* tetragonal ordered SrSi₀.₅Ge₀.₅N₂ (I4̄): DFT-LDA (remark: doubtful: it includes the strain energy of another functional's geometry) mixing enthalpy with respect to I4̄2d SrGeN₂ and I4̄2d SrSiN₂ 3.951 meV per atom